Task: estimate the r²SCAN+rVV10 result for restructured pre-fluorinated m-HfO2(-111) carrying F, after O-to-F exchange of 0.8 O nm⁻² at 2 F per O removed (A = 1.31 nm² per surface cell) (remark: a rebuilt layer, which a real surface needn't reach; from a provisional projection).
Answer: ⟨ICOHP⟩ of F–Hf bonds, added F bound to 3 Hf -2.64 eV and mean ICOBI per F–Hf bond, added F with 3 Hf neighbours 0.28